Computed values

* am-HfO2 with a surface F concentration of 6.7 at./nm², surface F atom (bonded to 2 Hf, and to Ti of the adsorbate; 1.7 Å below the adsorbate-free surface's top heavy atom) beside intact adsorbed TiCl4, surface coverage 0.84 nm⁻²: r2SCAN on r2SCAN+rVV10 geometries (remark: one small patch, and a learned potential made the glass; the surface is metastable, as it has a lower form; a bond of the surface opens) Bader effective charge of fluorine in the ground state -0.78 e, QTAIM charge of F in the presence of the core hole, including the hole's charge -0.05 e